Calculated properties

Calculations on an unsupported (111) nanosheet comprising 2 cationic layers of m-Hf0.5Zr0.5O2 (P21/c) (clean slab, Hf planes alternating with Zr planes, in-plane lattice optimized, areas referred to the as-cut slab) with r2SCAN+rVV10 (remark: not checked against measurements; the film left that phase as it relaxed, and what it became depends on the search) yield an effective coordination number in cation layer 1 from the surface, averaged over both faces of 6.9.
With r2SCAN+rVV10, we obtain for the 10-cation-layer rutile (P42/mnm) GeO2(100) slab in vacuum (unpassivated) (remark: not checked against measurements) an effective coordination number in cation layer 1 from the surface, averaged over both faces of 4.8, an effective coordination number in cation layer 2 from the surface, averaged over both faces of 6.0, an effective coordination number in cation layer 3 from the surface, averaged over both faces of 6.0, an effective coordination number in cation layer 4 from the surface, averaged over both faces of 6.0 and an effective coordination number in cation layer 5 from the surface, averaged over both faces of 6.0.
Calculations on a free-standing (111) slab of polar orthorhombic (Pca21) HfO2 with 5 cation layers (polar c axis, coverage of 3 HCl per 45 Å² on each face) with r2SCAN+rVV10 (remark: not checked against measurements) yield an effective coordination number in cation layer 1, counted from the positively polarized surface of 6.5, an effective coordination number in cation layer 2, counted from the positively polarized surface of 6.8, an effective coordination number in cation layer 3, counted from the positively polarized surface of 6.6, an effective coordination number in cation layer 4, counted from the positively polarized surface of 6.4 and an effective coordination number in cation layer 5, counted from the positively polarized surface of 6.3.
With r2SCAN+rVV10, we obtain for a free-standing (110) film of 8 cation layers cut from polar orthorhombic (Pca21) ZrO2 (polar axis c, 1×2 cell, bare) (remark: not checked against measurements) an effective coordination number in cation layer 1 from the surface, averaged over both faces of 5.2, an effective coordination number in cation layer 2 from the surface, averaged over both faces of 6.6, an effective coordination number in cation layer 3 from the surface, averaged over both faces of 6.8 and an effective coordination number in cation layer 4 from the surface, averaged over both faces of 6.8.
With r2SCAN+rVV10, we obtain for a freestanding SnO2 thin film with (100) surfaces and 8 cation layers derived from the orthorhombic α-PbO2-type structure (Pbcn) (hkl relative to a 4.7 Å × 5.7 Å × 5.2 Å cell, unpassivated) (remark: not checked against measurements) an effective coordination number in cation layer 1 from the surface, averaged over both faces of 4.9, an effective coordination number in cation layer 2 from the surface, averaged over both faces of 5.9, an effective coordination number in cation layer 3 from the surface, averaged over both faces of 6.0 and an effective coordination number in cation layer 4 from the surface, averaged over both faces of 6.0.
Calculations on a free-standing (001)-oriented anatase TiO2 film (I41/amd, 6 cation layers thick) (εxx = εyy = +2%, clean slab) with r2SCAN+rVV10 (remark: not checked against measurements) yield an effective coordination number in cation layer 1 from the surface, averaged over both faces of 3.9, an effective coordination number in cation layer 2 from the surface, averaged over both faces of 6.0 and an effective coordination number in cation layer 3 from the surface, averaged over both faces of 6.0.
Calculations on a free-standing (10-10)-cut membrane of corundum-structured Al2O3 (R-3c) comprising 12 cationic layers (clean surfaces, biaxial strain ε = +2%, indices of the 4.8 × 4.8 × 13.0 Å bulk cell) with r2SCAN+rVV10 (remark: not checked against measurements) yield an effective coordination number in cation layer 1 from the surface, averaged over both faces of 3.8, an effective coordination number in cation layer 2 from the surface, averaged over both faces of 5.4, an effective coordination number in cation layer 3 from the surface, averaged over both faces of 5.7, an effective coordination number in cation layer 4 from the surface, averaged over both faces of 5.7, an effective coordination number in cation layer 5 from the surface, averaged over both faces of 5.8 and an effective coordination number in cation layer 6 from the surface, averaged over both faces of 5.8.
With r2SCAN+rVV10, we obtain for a wurtzite AlN (0001) slab model (space group P63mc, 6 cation layers, no substrate) (unpassivated) (remark: not checked against measurements; it may have no barrier to the lower form; only metastable) an effective coordination number in cation layer 1, counted from the positively polarized surface of 3.0, an effective coordination number in cation layer 2, counted from the positively polarized surface of 3.9, an effective coordination number in cation layer 3, counted from the positively polarized surface of 3.9, an effective coordination number in cation layer 4, counted from the positively polarized surface of 3.9, an effective coordination number in cation layer 5, counted from the positively polarized surface of 3.9 and an effective coordination number in cation layer 6, counted from the positively polarized surface of 3.8.